| Crystal | System | Theory | Remark | Result |
|---|---|---|---|---|
| gaseous SiMe(OSiH3) | name: methyl(siloxo)silicon | CCSD(T)//ωB97X-D3(BJ) | not checked against measurements | ionisation energy (vertical) 8.52 eV; IE_ad 7.97 eV; VEA 0.14 eV; electron affinity E(optimized neutral) − E(optimized anion) 0.37 eV; vertical photodetachment energy of the anion 0.63 eV |
| gaseous InH2(NEtMe) | name: (ethylmethylamido)dihydridoindium | B2GP-PLYP-D3(BJ)//ωB97X-D3(BJ) | not checked against measurements | ionisation energy (vertical) 7.83 eV; IE_ad 7.30 eV; electron affinity E(optimized neutral) − E(optimized anion) 0.39 eV; vertical photodetachment energy of the anion 1.14 eV |
| gaseous VOBr | name: bromooxovanadium | B2GP-PLYP-D3(BJ)//ωB97X-D3(BJ) | not checked against measurements; spin-contaminated | ionisation energy (vertical) 9.37 eV |
| gaseous Co(CO) | name: carbonylcobalt | B2GP-PLYP-D3(BJ)//ωB97X-D3(BJ) | - | ionisation energy (vertical) 6.84 eV |
| gaseous Ir(NH3) | name: ammineiridium | CCSD(T)//ωB97X-D3(BJ) | not checked against measurements | ionisation energy (vertical) 6.95 eV; IE_ad 6.96 eV; adiabatic electron affinity (anion is a weakly bound complex of fragments) 0.88 eV; anion VDE (anion is a weakly bound complex of fragments) 1.90 eV |
| gaseous Mg(OMe)2 | name: dimethoxomagnesium | r2SCAN-D4//ωB97X-D3(BJ) | not checked against measurements | ionisation energy (vertical) 8.54 eV; IE_ad 8.58 eV; electron affinity E(optimized neutral) − E(optimized anion) 0.50 eV; vertical photodetachment energy of the anion 1.31 eV |
| gaseous Ru(CO)2(NH3) | name: amminedicarbonylruthenium | PBE0-D3(BJ)//ωB97X-D3(BJ) | not checked against measurements | ionisation energy (vertical) 6.70 eV; IE_ad 6.57 eV; VEA 0.54 eV; electron affinity E(optimized neutral) − E(optimized anion) 0.64 eV; vertical photodetachment energy of the anion 0.75 eV |
| gaseous CClI | name: chloroiodomethylene | r2SCAN-D4//ωB97X-D3(BJ) | this method's mean absolute error is over its lab check's limit | ionisation energy (vertical) 9.03 eV |
| gaseous WCl5(OH) | name: pentachloro(hydroxo)tungsten | B2GP-PLYP-D3(BJ)//ωB97X-D3(BJ) | not checked against measurements | ionisation energy (vertical) 10.91 eV; IE_ad 9.86 eV; VEA 3.48 eV; electron affinity E(optimized neutral) − E(optimized anion) 3.75 eV; vertical photodetachment energy of the anion 3.88 eV |
| gaseous Ru(PhEt) | name: (ethylbenzene)ruthenium | PBE0-D3(BJ)//ωB97X-D3(BJ) | not checked against measurements | ionisation energy (vertical) 6.11 eV; IE_ad 6.06 eV; VEA 0.40 eV; electron affinity E(optimized neutral) − E(optimized anion) 0.45 eV; vertical photodetachment energy of the anion 0.41 eV |
| gaseous PtBr(CO) | name: bromo(carbonyl)platinum | B2GP-PLYP-D3(BJ)//ωB97X-D3(BJ) | not checked against measurements | ionisation energy (vertical) 9.72 eV; IE_ad 9.54 eV; vertical photodetachment energy of the anion 3.93 eV |
| gaseous Mo(EtCp)(CO)2(NO) | name: dicarbonyl(ethylcyclopentadienyl)(nitrosyl)molybdenum | r2SCAN-D4//ωB97X-D3(BJ) | not checked against measurements; the double hybrid and the other functionals disagree | ionisation energy (vertical) 7.73 eV; IE_ad 7.54 eV |